First-principles data

PBEsol run on Pt4NiAu (P4/mmm) (remark: without LO-TO splitting) finished: maximum zone-center phonon frequency (no LO-TO splitting) = 246 cm-1
PET-MAD-S 1.6 (machine-learned potential) run on RuTi3 (#71), biaxially strained by -1% in the (001) plane (remark: without LO-TO splitting) finished: maximum zone-center phonon frequency (no LO-TO splitting) = 287 cm-1
HSE06 run on ordered Si0.5Sn0.5 (#186) (remark: without LO-TO splitting) finished: maximum zone-center phonon frequency (no LO-TO splitting) = 360 cm-1
r2SCAN run on Cd3Ir2Ag (P4/mmm) (remark: without LO-TO splitting) finished: maximum zone-center phonon frequency (no LO-TO splitting) = 180 cm-1
PBEsol run on ordered ZnSe0.25Te0.75 (#160) (remark: without LO-TO splitting) finished: maximum zone-center phonon frequency (no LO-TO splitting) = 219 cm-1
HSE06 run on CrRbS2 (#160), (10-10)-plane biaxial strain: +2%, cell clamped out of plane (remark: without LO-TO splitting) finished: maximum zone-center phonon frequency (no LO-TO splitting) = 337 cm-1
r2SCAN run on AlF5Fe (#71) (remark: without LO-TO splitting) finished: maximum zone-center phonon frequency (no LO-TO splitting) = 708 cm-1
r2SCAN run on GaMoO4 (#65) (remark: without LO-TO splitting) finished: maximum zone-center phonon frequency (no LO-TO splitting) = 835 cm-1